First-principles data

Within r²SCAN, a Zn atom (bonded to 4 O; 3.77 Å from the defect) at interstitial H (charge -1; as H on metal; nearest metals Ga at 1.7 Å, Zn at 1.9 Å, Ga at 2.4 Å, Ga at 2.6 Å and Ga at 3.2 Å) in amorphous InGaZnO₄ generated with a cooling rate of 3 K/ps (remark: such values missed their lab check; a learned potential made the glass; usually not the lowest form at this charge) is found to have a ⁶⁷Zn quadrupole coupling constant (C_Q) of 15.2 MHz and a ηQ of 0.89. the dissociation of adsorbed SiH₂CH₃ into adsorbed CH₃ and SiH₂ on Si-terminated C49 TiSi₂(021) (lattice parameters a < c < b) was studied in RPBE//rev-vdW-DF2 (remark: not checked against measurements), where its energy change of the surface reaction, each species adsorbed on its own equals 0.20 eV. A free-standing 0.84 nm thick (100) film of PtSi in Pnma ([001] transport at 300 K, 12 atomic layers, two Si-terminated surfaces with an as-cut outer Si–Pt interlayer distance of 0.96 Å) was studied in PBEsol + non-self-consistent spin-orbit coupling on rescaled r2SCAN geometries (remark: not checked against measurements), where its ballistic electrical conductance per unit transverse length equals 3.59 G₀/nm, its area-normalized ballistic conductance equals 0.332 ×10¹⁵ S/m², its ballistic conductance per unit area normalised by its bulk value equals 0.852 and its bulk-normalized conductivity (CRTA, same τ as bulk) equals 0.517. a single Cu atom adsorbed on the pristine β-Mo₂N(001) surface was studied in transition-state theory on r2SCAN+rVV10 with rev-vdW-DF2's prefactor (remark: this method missed its lab check on barriers; the slab's magnetism may be an artefact), where its adatom hop rate per path along the easy diffusion direction at 25 °C equals 4.2e-05 s⁻¹, its adatom hop rate per path along the easy diffusion direction at 100 °C equals 0.13 s⁻¹, its adatom hop rate per path along the easy diffusion direction at 250 °C equals 1300 s⁻¹ and its adatom hop rate per path along the easy diffusion direction at 400 °C equals 210000 s⁻¹.